DFT results

DFT (r2SCAN) run on orthorhombic LaYMg₃ [Imma] finished: Fermi-level density of states = 0.71 per eV per atom
DFT (r2SCAN) run on cubic YRhIrIn [F4̄3m] finished: Fermi-level density of states = 0.25 per eV per atom
DFT (r2SCAN) run on tetragonal LuZn₁₂ [I4/mmm] finished: Fermi-level density of states = 0.18 per eV per atom
DFT (r2SCAN) run on W5MoCr4 [P4/mmm] finished: Fermi-level density of states = 0.48 per eV per atom
DFT (r2SCAN) run on Cu4Au4In [I4/m] finished: Fermi-level density of states = 0.22 per eV per atom
DFT (r2SCAN) run on tetragonal Sc₂Ni₄Pd₂B [P4/mmm] finished: Fermi-level density of states = 0.54 per eV per atom
DFT (r2SCAN) run on monoclinic Na₃Au₂Sn₄ [C2/m] finished: Fermi-level density of states = 0.20 per eV per atom
DFT (r2SCAN) run on tetragonal Zr₂MnZn [P4/mmm] finished: Fermi-level density of states = 0.74 per eV per atom
DFT (r2SCAN) run on tetragonal TaNi₄P₂ [P4₂/mnm] finished: Fermi-level density of states = 0.62 per eV per atom
DFT (r2SCAN) run on orthorhombic Nb₂Zn₃Al₃ [Pmmm] finished: Fermi-level density of states = 0.28 per eV per atom
DFT (r2SCAN) run on tetragonal Ba₂Au₃ZnSn₄ [P4̄m2] finished: Fermi-level density of states = 0.37 per eV per atom
r2SCAN+U run on orthorhombic SrCa₇Mn₆Fe₂O₂₄ [Amm2] finished: Fermi-level density of states = 0.060 per eV per atom
DFT (r2SCAN) run on Y2Ni3PtSi4 [P-4m2] finished: Fermi-level density of states = 0.40 per eV per atom
DFT (r2SCAN) run on hexagonal SrHgCd [P6̄m2] finished: Fermi-level density of states = 0.62 per eV per atom
DFT (r2SCAN) run on tetragonal La₂Pt₄AlSi₃ [P4̄m2] finished: Fermi-level density of states = 0.49 per eV per atom
r2SCAN+rVV10 run on monoclinic In₃Sn₄Te₈ [C2/m] finished: Fermi-level density of states = 0.35 per eV per atom